Simulation summary

compound; space group; case; method; proportion of lattice thermal conductivity due to interband phonon tunnelling at 300 K (Boltzmann transport, HSE06, modified mass for one element) [%]; proportion of heat-carrying phonon scattering due to 4-phonon interactions at 300 K (Peierls-Boltzmann equation, HSE06 hybrid functional, one element assigned a different mass) [%]; MFP above which phonons carry half of the heat at 300 K (HSE06 Boltzmann transport, mass of one element altered) [nm]; a-axis phonon thermal conductivity κph at T = 300 K from HSE06 Boltzmann transport with one element's mass artificially changed [W/m-K]; lattice thermal conductivity along the b axis at 300 K from the Boltzmann transport equation in HSE06 with the atomic mass of one element changed [W/m-K]; κ_lat,c (300 K, BTE, HSE06, mass substitution on one element) [W/m-K]
Mg3ZnS4; Pmn21; temperature: 300, mass of: Zn, mass: 24.3; Boltzmann equation in the hybrid HSE06, with Zn's mass set to 24.3; 1.44; 13.1; 79.2; 26.84; 27.94; 26.99
ilmenite-type magnesium metagermanate; -; temperature: 300, grain: 20, mass of: Mg, mass: 65.4; Boltzmann equation in the hybrid HSE06, with Mg's mass set to 65.4; 2.44; 4.3; 63.9; 14.88; 14.88; 12.65
AlGeO3; P-31m; temperature: 300, mass of: Ge, mass: 28.1; Boltzmann equation in the hybrid HSE06, with Ge's mass set to 28.1; 0.96; 2.2; 198.5; 70.71; 70.71; 34.05
zinc-blende ZnS; F-43m; temperature: 300, mass of: S, mass: 16.0; Boltzmann equation in the hybrid HSE06, with S's mass set to 16; 0.91; 17.6; 356.8; 41.69; 41.69; 41.69